Calculated properties

formula, space group, case, theory, remark, result
gaseous VEtCl3, -, name: trichloro(ethyl)vanadium, CCSD(T)//ωB97X-D3(BJ), not checked against measurements; spin-contaminated, anion VDE 3.64 eV
tetragonal iridium oxide, P4₂/mnm, "point defect Mo_Ir, rich limits set by the pure elements or spontaneous vacancies, ignoring other compounds", RPBE on r2SCAN geometries, not checked against measurements, "solution energy of Mo under Ir-rich conditions, relative to bulk Mo -3.17 eV; solution energy of Mo under O-rich conditions, relative to bulk Mo -4.99 eV"
orthorhombic dinickel silicide, Pnma, "vacancy-mediated migration of W, on Ni's site, paired with a vacancy of Ni, axes b < a < c", DFT (r2SCAN), -, "net atomic charge of W from Bader analysis, lowest-energy state 0.51 e; magnetic moment of W in the lowest-energy state 0 μ_B; relaxation volume in the lowest-energy state 2.4 Å^3; minimum W-Si distance in the ground state 2.46 Å; minimum W-Ni distance in the ground state 2.62 Å"
H₂O(ads) on F-precovered Ir(211) with an F areal density of 12.8 × 10^14 cm⁻², -, 1.09 nm² cell, rev-vdW-DF2, "this method missed its lab check on clean surfaces; the layer rearranges into a higher form than its reference, and a lower one may exist", adsorbate binding energy (negative = attractive) -1.45 eV; ΔE_ads relative to the clean surface (positive = weaker adsorption) -0.73 eV
CuInP2S6-type monolayer of CuGaP2Se6 at the transition state of uniform reversal with its dipole opposite to the polar form's, -, "the polar form is taken with its dipole pointing up, in an applied vertical field D/ε0, positive upward, atoms held fixed", DFT (PBEsol), not checked against measurements, energy relative to its polar form at 2 V/nm 46.91 meV per 10-atom cell
"SH/H-terminated Ge(100)-(2×1) (one of each per dimer, all SH on the same side of the dimer row)", -, "band of the Ge-S stretch of SH bonded to Ge (4 modes per cell), 1.3 nm² cell", rev-vdW-DF2, -, avg. bond length (stretching bonds) 2.268 Å
2H-WSe2, P63/mmc, "Cl on Se's site next to N on Se's site, 2H polytype, at the measured lattice, charge 0, C3v symmetry, local vibrational mode: the 2nd highest of 3", DFT (r2SCAN), -, fraction of the mode's kinetic energy localized on the defect's N atom 0.91; fraction of the mode's kinetic energy localized on the defect's Cl atom 0.04; angle of the mode eigenvector to the crystallographic c axis at the defect's nitrogen atom 1 °
hexagonal cobalt, P6₃/mmc, "under a constant hydrostatic tension of 2 GPa, in tension along [0001], other stresses relaxed, stress and strain counted from the hydrostatic state", DFT (PBEsol), past the first instability in PBEsol, total magnetisation of a 2-atom cell strained 27.5% in tension 3.51 μ_B; total magnetisation of a 2-atom cell strained 30% in tension 3.52 μ_B; total magnetisation of a 2-atom cell strained 32.5% in tension 3.54 μ_B